| Compound | Space group | System | Theory | Remark | Result |
|---|---|---|---|---|---|
| In4GaAsSb4 | Imm2, No. 44 | under 3 GPa pressure | PBE0 | - | average volume per atom 31 A^3/atom |
| Sn2Hg2STe2Se | Pm, No. 6 | - | rVV10 | - | formation energy from the elements -0.2 eV per atom |
| SnSi5 | I-4m2, No. 119 | under uniaxial strain of +1.5% in the [001] direction | evGW@r2SCAN | - | computed band gap 0.9 eV |
| WMoN2 | Amm2, No. 38 | - | optB86b-vdW | doubtful: it includes the strain energy of another functional's geometry | formation energy from the elements -0.4 eV per atom |
| SrCuBi | I41md | - | PET-OMat-S (machine-learned potential) | - | elastic tensor component C44 18.46 GPa; Poisson's ratio from the Hill-averaged bulk and shear moduli 0.275; longitudinal wave velocity of the polycrystalline aggregate 3.093 km s⁻¹; vt (polycrystal) 1.724 km s⁻¹; Debye temperature from elastic constants 186.9 K |
| Y3ZnHgIn | I4/mmm, No. 139 | - | r²SCAN | - | formation energy from the elements -0.5 eV per atom |
| SrMgGa2 | R3m, No. 160 | - | r²SCAN | - | average volume per atom 26 A^3/atom |
| Mo4STe7 | P3m1, No. 156 | -3% [0001] uniaxial strain, lateral dimensions fixed | rVV10 | - | ΔE vs. the undeformed cell 4.393 meV atom⁻¹; tension-positive uniaxial stress -2.006 GPa |